{"compound": "Pt(OAc) + OAc dissociation channel of the isolated Pt(OAc)2 molecule", "method": "r²SCAN-D4//ωB97X-D3(BJ)", "remark": "not checked against measurements", "ΔE_diss(0 K) [eV]": 4.73}
{"compound": "OH-terminated amorphous InGaZnO4 (6.9 OH nm⁻²)", "system": "Cl atom (in Cl4Ta; bonded to Ta; accepting an H bond from O; one of 2 alike) of reacted TaCl5 (split into Cl4Ta (on In and O) and Cl (on Ga)), adsorbed at an areal density of 0.86/nm²", "method": "PBEsol ΔSCF on r²SCAN+rVV10 geometries", "remark": "not checked against measurements; one small patch, and a learned potential made the glass; the surface is metastable, as it has a lower form; other products may be lower", "Cl 2p3/2 binding energy minus the mean 2p3/2 binding energy of the inequivalent Cl atoms bonded to Ta in gaseous TaCl5 [eV]": -2.47}
{"compound": "β-Si3N4(0001) with 6.0 OH and 6.0 NH per nm², carrying the product of O-H* + MoOF4 → O-MoOF3* + HF", "system": "H2 adsorbed, 1.50 nm² cell, gas at 10 Pa", "method": "transition-state theory on rev-vdW-DF2//r²SCAN+rVV10", "remark": "not checked against measurements; the precursor's own reaction is doubtful; the slab has a lower form", "log10 of the equilibrium fractional coverage of the molecular (non-dissociated) precursor state at 250 °C, ignoring its reactions": -8.1}
{"compound": "a shorted capacitor of tetragonal (P4mm) KNbO3 (001) between Rh-ended RhAl(001) electrodes", "system": "17 cation planes thick, ending in NbO2, CsCl-type RhAl strained to fit the film, abrupt single-domain model", "method": "r²SCAN+rVV10", "remark": "not checked against measurements; the electrode is strained by up to 5.6%; carriers spilled into the film in r2SCAN+rVV10, so barriers and fields reflect a pinned band edge, not the interface", "polarization perpendicular to the film for the geometry of its central layers, taken at zero electric field [μC/cm²]": 30.8}
{"compound": "an O vacancy with 2 Al in place of 2 Hf beside it near the interface of amorphous HfO2 on amorphous In2O3", "system": "0.0 Å into the amorphous HfO2 from interface 1", "method": "HISS", "remark": "one site in one model; a lower structure may be missing; a hybrid's energy for a metal is a doubtful reference; not checked against measurements", "passivation reaction energy (negative if exothermic) exchanging atoms with fcc Al and hcp Hf (Fermi level at mid-gap of amorphous In2O3) [eV]": 6.52}
{"compound": "Σ7 (321)[-111] symmetric tilt grain boundary in diamond-cubic Si", "method": "hybrid DFT (HSE06)", "remark": "not checked against measurements", "grain boundary formation energy [J m⁻²]": 0.718}
{"compound": "SiH3OC(CH3)(CHC(CH3)(O)) adsorbed on Mo(111)", "method": "rev-vdW-DF2", "remark": "this method missed its lab check on binding energies; a lower, chelated state may have been missed", "Gibbs adsorption energy within the harmonic approximation at 200 °C and 10 Pa [eV]": -2.33, "Gibbs adsorption energy within the harmonic approximation at 300 °C and 10 Pa [eV]": -2.01, "Gibbs adsorption energy within the harmonic approximation at 400 °C and 10 Pa [eV]": -1.70}
{"compound": "gas-phase ion-pair process e⁻ + RhH(PF3) → RhH⁺ + PF3⁻ + e⁻", "method": "CCSD(T)//ωB97X-D3(BJ)", "remark": "not checked against measurements", "0 K thermochemical limit for the reaction [eV]": 11.07}